Hg2Mg4SeTe5 (P3m1) | PBEsol | shear modulus (Hill average): 11.44 GPa | Young's modulus (Hill average): 31.25 GPa | elastic constant C11: 55.03 GPa | elastic constant C12: 33.46 GPa | elastic constant C13: 27.42 GPa | elastic constant C33: 63.03 GPa
PbHf$_2$Ba$_3$O$_9$ (P$\bar{3}$m1) | r2SCAN (remark: doubtful) | hole mass (harmonic mean over directions): 1.257 m_e
NaGaGe (P63/mmc) | EV93 (remark: doubtful) | mean electronic relative permittivity: 27.18 | long-wavelength refractive index (mean over directions): 5.214
In$_2$La$_2$SiGe$_3$ (P3m1) | r2SCAN | density of states within about 0.4 eV of the Fermi level: 0.331 states/eV per atom | highest zone-centre vibration of the computed cell: 215.2 cm⁻¹ | energy of mixing from LaInSi2 and LaInGe2 in the P-3m1 structure: -7.669 meV/atom
Ga3B2As4Sb (R3m) | PET-OMat-S+D3(BJ) (machine-learned potential) | shear modulus (Hill average): 47.89 GPa | Young's modulus (Hill average): 120.1 GPa | elastic constant C11: 145.8 GPa | elastic constant C12: 48.56 GPa | elastic constant C13: 41.32 GPa | elastic constant C33: 181.0 GPa
BeBa$_3$N$_2$Se (P4/mmm) | MACE-MPA-0 (machine-learned potential) (remark: without LO-TO splitting) | top optical phonon: 1166 cm⁻¹
Sn$_5$Cu (Cmmm) | PET-OMat-S (machine-learned potential) | bulk modulus: 51 GPa
InGa2N2As (Imm2), +0.75% biaxial strain in the (001) plane | r2SCAN | lattice constant a: 3.513 Å | lattice constant b: 3.656 Å | lattice constant c: 14.99 Å | density: 6.161 g/cm³ | mean distance to the nearest neighbour: 2.108 Å | shortest distance from As to its first shell of neighbours: 2.368 Å
BaAgInSn2 (Imm2) | r²SCAN+SOC | volume: 28.7 Å³ per atom
Si$_6$Sn$_2$CGe$_3$ (Fmm2) | MS-PBEl (remark: doubtful: it includes the strain energy of another functional's geometry) | energy of formation: 0.29 eV per atom
Zr$_2$Hf (P6/mmm), (0001) plane strained biaxially by -1% | HSE03 | density of states within about 0.2 eV of the Fermi level: 0.566 states/eV per atom | mean Fermi velocity: 3.803 10⁵ m/s | energy relative to the unstrained cell: 3.461 meV/atom | mean in-plane stress, positive in tension: -2.524 GPa
Zn$_2$Co$_2$Ge (P$\bar{3}$m1), -2.4% [11$\bar{2}$0] uniaxial strain, lateral dimensions fixed | HSE06 | density of states within about 0.2 eV of the Fermi level: 0.379 states/eV per atom | energy relative to the unstrained cell: 6.483 meV/atom | uniaxial stress, positive in tension: -6.459 GPa
PtRh$_2$Zr$_2$Y (I4/mmm) | PBEsol | bulk modulus: 140 GPa
Zn$_2$Au$_2$Pd (R$\bar{3}$m) | HSE06 | bulk modulus: 132 GPa
Cu$_2$Pt (Fm$\bar{3}$m) | TM | volume: 15.5 Å³ per atom
Sn$_2$P$_2$TeSe (Imm2) | r2SCAN | volume: 25.9 Å³ per atom